Simulation summary

OFR2 predicts that the (100) surface of IrPtNi2Al4 (I4mm) (10.1 Å film) (remark: doubtful: it includes the strain energy of another functional's geometry) has a surface energy of 1.7 J/m2. HISS predicts that the (1 1 0) face of Co3CuPt4 (#123) (slab thickness = 9.5 Å) (remark: doubtful: it includes the strain energy of another functional's geometry) has a surface energy of 1.8 J/m2. GGA-PBEsol gives the (0 0 1) face of Cr2Hf3N5 (#139) (slab thickness = 10.9 Å) a surface energy of 1.1 J/m2. PET-OMat-S (machine-learned potential) gives the (1 1 0) face of Ca2CuNiSn4 (#38) (slab thickness = 7.8 Å) a surface energy of 0.6 J/m2. SevenNet-l3i5 (machine-learned potential) gives the (1 1 0) face of NOTa (#109) (slab thickness = 9.7 Å) a surface energy of 1.6 J/m2. BEEF-vdW predicts that the (001) surface of B19 VPt (Pmma) (19.0 Å film) (remark: doubtful: it includes the strain energy of another functional's geometry) has a surface energy of 1.9 J/m2. HSE gives the (1 0 0) face of CuP2Pd7 (#139) (slab thickness = 7.8 Å) (remark: doubtful: it includes the strain energy of another functional's geometry) a surface energy of 1.2 J/m2. DFT-LDA gives the (010) surface of NaMoO3F (P21/m) (7.4 Å film) (remark: doubtful: it includes the strain energy of another functional's geometry) a surface energy of 0.5 J/m2. HSE predicts that the (1 1 0) face of orthorhombic PW (slab thickness = 8.4 Å) (remark: doubtful: it includes the strain energy of another functional's geometry) has a surface energy of 2.6 J/m2. GGA-PBEsol predicts that the (0 1 0) face of BiO8Sc2W (#65) (slab thickness = 10.3 Å) has a surface energy of 0.6 J/m2. r²SCAN gives the (1 0 1) face of Sb3Ti5 (#140) (slab thickness = 9.6 Å) a surface energy of 1.0 J/m2. GGA-PBEsol gives the (0 1 0) face of C2ErNi (#38) (slab thickness = 4.5 Å) a surface energy of 2.3 J/m2. SOGGA predicts that the (010) surface of Al5PAsSb3 (Imm2) (6.3 Å film) (remark: doubtful: it includes the strain energy of another functional's geometry) has a surface energy of 0.7 J/m2. HSE03 predicts that the (11-20) face of CScSnZr (#187) (slab thickness = 8.3 Å) (remark: doubtful: it includes the strain energy of another functional's geometry) has a surface energy of 1.9 J/m2. MACE-MPA-0 (machine-learned potential) predicts that the (010) surface of FeB4 (Pnnm) (5.3 Å film) has a surface energy of 3.3 J/m2. HSE predicts that the (1 0 1) face of Pt5Rh4Zn (#123) (slab thickness = 10.8 Å) (remark: doubtful: it includes the strain energy of another functional's geometry) has a surface energy of 2.1 J/m2. HSE predicts that the (110) surface of Nb8In (I4/mmm) (13.9 Å film) (remark: doubtful: it includes the strain energy of another functional's geometry) has a surface energy of 2.7 J/m2. SCAN+rVV10 gives the (11-20) face of HLuTe (#187) (slab thickness = 9.6 Å) (remark: doubtful: it includes the strain energy of another functional's geometry) a surface energy of 1.0 J/m2. r²SCAN gives the (1 0 0) face of GaLa2Pt (#11) (slab thickness = 17.1 Å) a surface energy of 0.9 J/m2. PET-OMat-S (machine-learned potential) gives the (100) surface of SrNi2Si (Pmmn) (6.0 Å film) a surface energy of 1.2 J/m2. SevenNet-0 (machine-learned potential) predicts that the (0 1 0) face of As3In4P (#8) (slab thickness = 4.3 Å) has a surface energy of 0.4 J/m2. DFT-LDA gives the (0 1 0) face of AsNiSb (#31) (slab thickness = 9.8 Å) a surface energy of 1.3 J/m2. MACE-MPA-0 (machine-learned potential) predicts that the (0 1 0) face of AuBa4Sr (#11) (slab thickness = 8.4 Å) has a surface energy of 0.2 J/m2. r2SCAN+SOC gives the (1 0 0) face of NbSnTa (#107) (slab thickness = 12.3 Å) a surface energy of 2.2 J/m2. r²SCAN predicts that the (010) surface of HfTa2MoC4 (C2/m) (4.7 Å film) has a surface energy of 3.5 J/m2. HSE12+SOC gives the (0 1 0) face of Ir5Mo (#12) (slab thickness = 5.8 Å) (remark: doubtful: it includes the strain energy of another functional's geometry) a surface energy of 3.6 J/m2. GGA-PBEsol gives the (0 1 0) face of AsHfRh (#62) (slab thickness = 7.8 Å) a surface energy of 2.1 J/m2. EAM (force field) gives the (1 1 0) face of Co3Fe3Ni (#107) (slab thickness = 5.2 Å) a surface energy of 1.8 J/m2. DFT-LDA gives the (0 0 1) face of InPtSr (#198) (slab thickness = 7.0 Å) (remark: doubtful: it includes the strain energy of another functional's geometry) a surface energy of 0.9 J/m2. GGA-PBEsol predicts that the (1 1 0) face of AlLaMgY (#216) (slab thickness = 5.3 Å) has a surface energy of 1.1 J/m2. HISS gives the (010) surface of Ba2ThAg2Se5 (C2/m) (8.7 Å film) (remark: doubtful: it includes the strain energy of another functional's geometry) a surface energy of 0.6 J/m2. GGA-PBEsol predicts that the (1 0 0) face of Ag8As (#139) (slab thickness = 4.3 Å) has a surface energy of 1.2 J/m2.